Simulation summary

When U2Ta (space group I4/mmm, tetragonal) is calculated with PBEsol (remark: without LO-TO splitting), the highest zone-center phonon is 140 cm-1.
We ran LDA+U on Cs2AgRhF6 (space group Fm-3m, cubic) (remark: doubtful) and found that its hole mass (harmonic mean over directions) is 5.412 m_e.
When CaTiGe2O7 (space group C2, monoclinic) (-1% biaxial strain in the (001) plane) is calculated with PBEsol, the energy relative to the unstrained cell is 1.556 meV/atom and the mean in-plane stress, positive in tension is -1.760 GPa.
When CrAg5 (space group Cmmm, orthorhombic) (spins up-up-down) is calculated with PBEsol, the mean distance to the nearest neighbour is 2.840 Å.
When CsRbCu4Cl4I2 (space group Pm, monoclinic) is calculated with PBEsol, the electron effective mass is 0.37 m_e.
We ran HSE06+BSE on CdZn4O5 (space group I4/mmm, tetragonal) (+2% biaxial strain in the (001) plane) and found that its refractive index at 589 nm with excitons is 2.372.
When CuSi (space group Immm, orthorhombic) is calculated with RPA@r²SCAN, the formation energy is 0.12 eV/atom.
When Ba2Sr4N3H3 (space group C2/m, monoclinic) (+1% biaxial strain in the (010) plane) is calculated with HSE06, the calculated smallest direct gap is 2.605 eV, the energy relative to the unstrained cell is 0.996 meV/atom and the mean in-plane stress, positive in tension is 0.761 GPa.